transition-state theory on r²SCAN+rVV10 gives the reaction [C2H5O]* + Ru(tmm)(CO)3 → [C2H5O]Ru(tmm)(CO)2* + CO (Ru(tmm)(CO)3 = tricarbonyl(trimethylenemethane)ruthenium) at a full inhibitor layer of ethanol (bound by EtOH → C2H5O* + ½ H2; 5.9 per nm²) on bare (110) face of molybdenum (1.54 nm² cell, gas at 10 Pa) (remark: not checked against measurements; from a constrained structure, not a true saddle; the final products' energy is unknown; with estimated vibrations) a log10 of the net rate per site in s⁻¹ at 150 °C, ignoring competing reactions of -29.4, a log10 of the net rate per site in s⁻¹ at 250 °C, ignoring competing reactions of -24.4 and a log10 of the net rate per site in s⁻¹ at 350 °C, ignoring competing reactions of -20.9. transition-state theory on HSE06-D3(BJ)//r²SCAN+rVV10 predicts that the reaction MoO2Cl2 → MoO2Cl* + Cl* at a full inhibitor layer of butanethiol (bound by BuSH + OH* → C4H9S* + H2O; 5.2 per nm²), less one molecule per cell, on amorphous InGaZnO4 with 6.9 OH per nm² (1.16 nm² cell, gas at 10 Pa) (remark: not checked against measurements; from a constrained structure, not a true saddle; one patch of a glass that a learned potential made; the product can fall back, so it assumes a further step that takes 1 s; the slab has a lower form; the top may be a constrained point on the way into the layer; with estimated vibrations) has a log10 of the net rate per site in s⁻¹ at 250 °C, ignoring competing reactions of -2.0, a log10 of the net rate per site in s⁻¹ at 400 °C, ignoring competing reactions of -4.5 and a log10 of the net rate per site in s⁻¹ at 550 °C, ignoring competing reactions of -6.0. transition-state theory on optB88-vdW//r²SCAN+rVV10 predicts that the reaction Hf(NMe2)4 → Hf(NMe2)3* + NMe2* (Hf(NMe2)4 = tetrakis(dimethylamido)hafnium) at a full inhibitor layer of methanethiol (bound by MeSH → CH3S* + ½ H2; 6.3 per nm²) on bare (0001) face of ruthenium (1.57 nm² cell, gas at 10 Pa) (remark: not checked against measurements; an unconfirmed saddle; the inhibitors move aside, over an unknown barrier; the product can fall back, so it assumes a further step that takes 1 s; with estimated vibrations) has a log10 of the net rate per site in s⁻¹ at 150 °C, ignoring competing reactions of -32.4, a log10 of the net rate per site in s⁻¹ at 250 °C, ignoring competing reactions of -30.0 and a log10 of the net rate per site in s⁻¹ at 350 °C, ignoring competing reactions of -28.4. transition-state theory on rev-vdW-DF2//r²SCAN+rVV10 gives the reaction Ru(EtCp)2 → C14H17Ru* + H* (by C-H scission, on the surface's metal atoms; Ru(EtCp)2 = bis(ethylcyclopentadienyl)ruthenium) at a full inhibitor layer of ethanol (bound by EtOH → C2H5O* + ½ H2; 6.7 per nm²) on bare TiN(100) (1.78 nm² cell, gas at 10 Pa) (remark: not checked against measurements; assumes that the H is carried off; no saddle was found; other bonds change too; the products lie above the transition state; with estimated vibrations) a log10 of the net rate per site in s⁻¹ at 150 °C, ignoring competing reactions of -24.2, a log10 of the net rate per site in s⁻¹ at 250 °C, ignoring competing reactions of -19.8 and a log10 of the net rate per site in s⁻¹ at 350 °C, ignoring competing reactions of -16.7. transition-state theory on HSE06-D3(BJ)//r²SCAN+rVV10 predicts that the reaction O-[C3H9Si]* + GaCl3 → O-GaCl2* + [C3H9Si]Cl at a full inhibitor layer of (dimethylamino)trimethylsilane (bound by SiMe3(NMe2) + H* → SiC3H9* + C2H7N; 2.7 per nm²) on amorphous Al2O3 with 7.2 OH/nm² (1.11 nm² cell, gas at 10 Pa) (remark: not checked against measurements; one patch of a glass that a learned potential made; the slab has a lower form; with estimated vibrations) has a log10 of the net rate per site in s⁻¹ at 150 °C, ignoring competing reactions of -6.5, a log10 of the net rate per site in s⁻¹ at 250 °C, ignoring competing reactions of -3.3 and a log10 of the net rate per site in s⁻¹ at 350 °C, ignoring competing reactions of -2.8. transition-state theory on ωB97M-V//r²SCAN+rVV10 gives the reaction [C2H3O2]* + Ti(NMe2)4 → NMe2* + [C2H3O2]Ti(NMe2)3 (Ti(NMe2)4 = tetrakis(dimethylamido)titanium) at a full inhibitor layer of acetic acid (bound by AcOH + OH* → C2H3O2* + H2O; 3.4 per nm²), less one molecule per cell, on amorphous SiO2 with 4.1 OH/nm² (1.45 nm² cell, gas at 10 Pa) (remark: not checked against measurements; an unconfirmed saddle; one patch of a glass that a learned potential made; the separated products may be too high; the slab has a lower form; with estimated vibrations) a log10 of the net rate per site in s⁻¹ at 150 °C, ignoring competing reactions of -5.2, a log10 of the net rate per site in s⁻¹ at 250 °C, ignoring competing reactions of -5.5 and a log10 of the net rate per site in s⁻¹ at 350 °C, ignoring competing reactions of -5.6. transition-state theory on HSE06-D3(BJ)//r²SCAN+rVV10 gives the reaction [C6H6N]* + MoCl5 → Cl* + [C6H6N]MoCl4 at a full inhibitor layer of aniline (bound by aniline + OH* → C6H6N* + H2O; 3.6 per nm²), less one molecule per cell, on wurtzite CoO(0001) with 5.7 bridging OH per nm² (a model of cobalt's native oxide) (1.40 nm² cell, gas at 10 Pa) (remark: not checked against measurements; from a constrained structure, not a true saddle; its electronic state is in doubt; other bonds change too; the reference layer relaxed to a lower form; with estimated vibrations) a log10 of the net rate per site in s⁻¹ at 400 °C, ignoring competing reactions of 4.1 and a log10 of the net rate per site in s⁻¹ at 550 °C, ignoring competing reactions of 4.0. transition-state theory on rev-vdW-DF2//r²SCAN+rVV10 predicts that the reaction [S]* + Ta(NtBu)(NMe2)3 → NMe2* + [S]Ta(NtBu)(NMe2)2* (Ta(NtBu)(NMe2)3 = (tert-butylimido)tris(dimethylamido)tantalum) at a full inhibitor layer of butanethiol (bound by BuSH → C4H9* + S* + ½ H2; 2.7 per nm²) on bare (110) face of tungsten (1.48 nm² cell, gas at 10 Pa) (remark: not checked against measurements; from a constrained structure, not a true saddle; the product can fall back, so it assumes a further step that takes 1 s; the separated products may be too high; with estimated vibrations) has a log10 of the net rate per site in s⁻¹ at 150 °C, ignoring competing reactions of -23.4, a log10 of the net rate per site in s⁻¹ at 250 °C, ignoring competing reactions of -22.4 and a log10 of the net rate per site in s⁻¹ at 350 °C, ignoring competing reactions of -21.9.